DFT results

Compound & System & Theory & Remark & Minimum energy thermochemically required for the reaction at 0 K [eV] \\
\hline
the gas-phase dissociative ionization e⁻ + GaH(OtBu) → Ga(OtBu) + H⁺ + 2 e⁻ & - & CCSD(T)//ωB97X-D3(BJ) & not checked against measurements & 14.61 \\
the gas-phase ion-pair formation e⁻ + GaMe2(OCH2CF3) → GaMe2⁺ + OCH2CF3⁻ + e⁻ & - & PBE0-D3(BJ)//ωB97X-D3(BJ) & not checked against measurements & 7.68 \\
gas-phase electron-impact dissociative ionization e + IrO(OH) → IrO⁺ + OH + 2e & - & r2SCAN-D4//ωB97X-D3(BJ) & not checked against measurements & 13.79 \\
gas-phase dissociative ionization e⁻ + Zn(NHMe)2 → Zn(NHMe)⁺ + NHMe + 2 e⁻ & - & PBE0-D3(BJ)//ωB97X-D3(BJ) & not checked against measurements; a ground state's spin is unsure & 10.73 \\
dissociative ionization of gaseous Ir(PF3)3 by electron impact to give Ir(PF3)2 + PF3⁺ + 2 e⁻ & - & B2GP-PLYP-D3(BJ)//ωB97X-D3(BJ) & not checked against measurements & 13.24 \\
gas-phase DEA reaction CoCl(CO)2 + e⁻ → Co(CO)2⁻ + Cl & - & B2GP-PLYP-D3(BJ)//ωB97X-D3(BJ) & not checked against measurements; a ground state's spin is unsure & 3.42 \\
gas-phase reaction e + TiO → Ti⁺ + O + 2e & - & r2SCAN-D4//ωB97X-D3(BJ) & not checked against measurements & 13.77 \\
gas-phase dissociative electron attachment e⁻ + EtCpH → EtCp⁻ + H & parent molecule: 1-ethylcyclopentadiene & ωB97M-V//ωB97X-D3(BJ) & not checked against measurements & 1.73 \\
gas-phase dissociative ionization e⁻ + MeSH → SMe + H⁺ + 2 e⁻ & parent molecule: methanethiol & r2SCAN-D4//ωB97X-D3(BJ) & not checked against measurements & 17.15 \\
the gas-phase dissociative ionization e⁻ + Zr(CH2SiMe3)Cl3 → ZrCl3 + CH2SiMe3⁺ (rearranged) + 2 e⁻ & - & ωB97M-V//ωB97X-D3(BJ) & not checked against measurements & 9.51 \\
the gas-phase dissociative ionization e⁻ + OsI4 → OsI3 + I⁺ + 2 e⁻ & - & ωB97M-V//ωB97X-D3(BJ) & not checked against measurements; includes a large, rough spin-orbit shift & 12.22 \\
dissociative electron attachment to gas-phase Cu(allyl) yielding allyl⁻ and Cu & - & PBE0-D3(BJ)//ωB97X-D3(BJ) & not checked against measurements & 1.26 \\